crystal	system	theory	remark	result
H at an interstitial site in amorphous In-Zn oxide (In:Zn = 1:3 at. ratio)	mean over samples	DD-PBE0	a learned potential made the glass; not checked against measurements	+1/-1 charge-state transition level measured downward from the CBM (each charge at its preferred site, non-hydride configurations excluded at -1) -0.89 eV
substitutional fluorine impurity (F_O) in an amorphous oxide of Ga and Zn in the atomic ratio 1:2	site: O, original coordination: 4 Zn (1.90, 1.92, 1.95, 2.04 Å)	HISS	a learned potential made the glass; not checked against measurements; one site in one model; the ion has left its site, so it's more like an interstitial near a neutral vacancy	transition level (1-/1+) below E_c -0.07 eV
substitutional nitrogen impurity (N_O) in an amorphous oxide of Ga and Zn in the atomic ratio 1:1	O site originally coordinated by Ga (1.79 Å) and two Zn (1.90 and 1.95 Å)	HSE	a learned potential made the glass; not checked against measurements, and a related check on crystals missed; a single hole may be bound too weakly; one site in one model; includes a lasting rearrangement of the glass	donor level (0/1+) below E_c 1.31 eV; donor level (0/1+) above E_v 1.54 eV
oxygen interstitial (O_i) in low-density amorphous InGaZnO₄, density 5.24 g/cc	local structure when q = 0: peroxide unit, one O bound to Ga/In at 1.86/2.18 Å, the other to Zn/In at 2.02/2.18 Å	HSE06 (relaxed in HSE06)	a learned potential made the glass; not checked against measurements, and a related check on crystals missed; one site in one model	acceptor level (1-/0) below E_c 0.55 eV; double acceptor level (2-/1-) below E_c 1.33 eV; transition level (2-/0) above E_v 1.56 eV; acceptor level (1-/0) above E_v 1.95 eV; double acceptor level (2-/1-) above E_v 1.17 eV
substitutional N at the O site in a-InGaZnO with In:Ga:Zn = 2:3:1	O site, first coordination shell in the undefected structure: 2 Ga (1.84, 1.87 Å) + 1 In (2.07 Å)	HISS	a learned potential made the glass; not checked against measurements, and a related check on crystals missed; one site in one model	transition level (1-/1+) below E_c 1.88 eV; transition level (1-/1+) above E_v 1.77 eV
an adatom of H on free-standing monolayer h-BN	-	rev-vdW-DF2	the conduction band edge is a weakly bound state; such values missed their lab check	donor level (0/1+) below E_c 2.52 eV; acceptor level (1-/0) below E_c 2.42 eV
self-trapped holes (a peroxide at charge +2) in amorphous In-Ga oxide (In:Ga = 1:2)	on atoms within a few Å of an O site at the top of the valence band, originally bonded to Ga at 1.80 Å, In at 2.13 Å, In at 2.20 Å	HISS	a learned potential made the glass; not checked against measurements, and a related check on crystals missed; one site in one model	transition level (0/2+) below E_c 2.20 eV; transition level (0/2+) above E_v 1.68 eV
F on O's site in amorphous Ga-Zn oxide (Ga:Zn = 1:5)	at an O site originally bonded to Zn at 1.88 Å, Zn at 1.90 Å, Ga at 1.98 Å	HISS	a learned potential made the glass; not checked against measurements; one site in one model	transition level (1-/1+) below E_c -0.73 eV